DFT results

Formula  Method  Band offset CBM(top layer) − CBM(bottom layer) [eV]
Sb2Te2Se on WSe2  r²SCAN+rVV10 with HSE06 band edges  -0.886